Calculated properties

Formula  Functional  Remark  Result
ZnTe with 10% CdTe, doped with 10^18.2 cm⁻³ As, grown at 800 °C with anion share 0.4  Ours   (r2SCAN)  an upper limit  log10 of the compensating charge concentration in cm⁻³ 12
crystal of WS2 with tantalum doping of 10^20.7 per cm³, thermally annealed at 425 °C following 600 °C growth at anion share 0.3 under hydrogen at 10^−3.5 bar  VASP (PBEsol)  hydrogen from H2 or its compound with the anion, whichever gives it the lower chemical potential; an upper limit  log10 of the compensating charge concentration in cm⁻³ 12
Ge, doped with 10^19.8 cm⁻³ Ga, grown at 900 °C  HSE (25% exact exchange in Si, 33% in Ge) defect energies in mass action  an upper limit  log10 of the compensating charge concentration in cm⁻³ 12
SnSe, doped with 10^19.3 cm⁻³ Tl, grown at 300 °C with anion share 1  VASP (PBEsol)  an upper limit  log10 of the compensating charge concentration in cm⁻³ 12
CuInSe2:Zn ([Zn] = 10^15 cm⁻³, growth temperature 750 °C, anion share 1, Cu share 0.86)  VASP (PBEsol with hybrid band edges)  -  log10 of the compensating charge concentration in cm⁻³ 20.65; supersaturation expressed as a chemical potential difference -1.41 eV
SnS:Na ([Na] = 10^16 cm⁻³, growth temperature 400 °C, anion share 1)  Ours   (r2SCAN)  an upper limit  log10 of the compensating charge concentration in cm⁻³ 12
annealed B-doped Si (B content 10^19.1 cm⁻³, growth temperature 1150 °C, hydrogen pressure during growth 10^−2.5 bar, annealing temperature 400 °C)  Ours   (r2SCAN)  an upper limit  log10 of the compensating charge concentration in cm⁻³ 12
GaSb:Zn ([Zn] = 10^17.6 cm⁻³, growth temperature 500 °C, anion share 0.55)  HSE (33% exact exchange) defect energies with PBEsol corrections in mass action  an upper limit  log10 of the compensating charge concentration in cm⁻³ 12
Si with 5% Ge, doped with 10^18.5 cm⁻³ B, grown at 900 °C  VASP (PBEsol with hybrid band edges)  an upper limit  log10 of the compensating charge concentration in cm⁻³ 12
WSe2:Ta ([Ta] = 10^20 cm⁻³, growth temperature 1050 °C, anion share 0.3)  VASP (PBEsol)  an upper limit  log10 of the compensating charge concentration in cm⁻³ 12
ZnTe:P ([P] = 10^18 cm⁻³, growth temperature 900 °C, anion share 0.4)  Ours   (r2SCAN)  an upper limit  log10 of the compensating charge concentration in cm⁻³ 12
crystal of GaP with zinc doping of 10^17 per cm³, thermally annealed at 475 °C following 500 °C growth at anion share 0.5 under hydrogen at 10^−1 bar  HSE (33% exact exchange) defect energies in mass action  an upper limit  log10 of the compensating charge concentration in cm⁻³ 12